{"formula": "HfIrCu", "sg": "Cmcm", "case": "biaxially strained by -0.8% in the (010) plane", "xc": "r²SCAN", "remark": "without LO-TO splitting", "top zone-centre optical mode [cm^-1]": 240}
{"formula": "CdTiSO6", "sg": "P312", "xc": "PBEsol", "remark": "without LO-TO splitting", "top zone-centre optical mode [cm^-1]": 741}
{"formula": "Ni2CuAl", "sg": "P4/mmm", "xc": "HSE06", "remark": "without LO-TO splitting", "top zone-centre optical mode [cm^-1]": 311}
{"formula": "Ba2ZrTiN4", "sg": "P4mm", "case": "biaxially strained by +2.4% in the (001) plane", "xc": "MACE-MPA-0 (machine-learned potential)", "remark": "without LO-TO splitting", "top zone-centre optical mode [cm^-1]": 745}
{"formula": "ScCuZnAl", "sg": "F-43m", "xc": "PBEsol", "remark": "without LO-TO splitting", "top zone-centre optical mode [cm^-1]": 270}
{"formula": "Ti3NbGa2N2", "sg": "P3m1", "xc": "SevenNet-0 (machine-learned potential)", "remark": "without LO-TO splitting", "top zone-centre optical mode [cm^-1]": 549}
{"formula": "LaAuSO2", "sg": "P21", "case": "-3.6% biaxial strain in the (001) plane, other dimensions held", "xc": "HSE06", "remark": "without LO-TO splitting", "top zone-centre optical mode [cm^-1]": 631}
{"formula": "SrPd2In", "sg": "R-3m", "xc": "HSE06", "remark": "without LO-TO splitting", "top zone-centre optical mode [cm^-1]": 179}
{"formula": "GaAl3As2PSb", "sg": "Pm", "case": "(001) plane strained biaxially by +1%, remaining dimensions unchanged", "xc": "PET-OMAD-S (machine-learned potential)", "remark": "without LO-TO splitting", "top zone-centre optical mode [cm^-1]": 391}
{"formula": "In7P2As3Sb2", "sg": "R3m", "case": "-2.25% strain applied along the [1-100] axis", "xc": "PBEsol", "remark": "without LO-TO splitting", "top zone-centre optical mode [cm^-1]": 305}
{"formula": "NbV2", "sg": "Fd-3m", "xc": "PET-OMat-S (machine-learned potential)", "remark": "without LO-TO splitting", "top zone-centre optical mode [cm^-1]": 342}
{"formula": "Mg4Se3O", "sg": "P-43m", "xc": "PBEsol", "remark": "without LO-TO splitting", "top zone-centre optical mode [cm^-1]": 410}
{"formula": "Cd6S4SeTe", "sg": "P3m1", "xc": "Stillinger-Weber (force field)", "remark": "without LO-TO splitting", "top zone-centre optical mode [cm^-1]": 369}
{"formula": "InAsO4", "sg": "I41/amd", "xc": "PBEsol", "remark": "without LO-TO splitting", "top zone-centre optical mode [cm^-1]": 855}
{"formula": "HgBe4S5", "sg": "I-4m2", "case": "-3% strain applied along the [110] axis", "xc": "r²SCAN", "remark": "without LO-TO splitting", "top zone-centre optical mode [cm^-1]": 648}
{"formula": "Bi2STeBr2", "sg": "P3m1", "xc": "HSE06+D3", "remark": "without LO-TO splitting", "top zone-centre optical mode [cm^-1]": 244}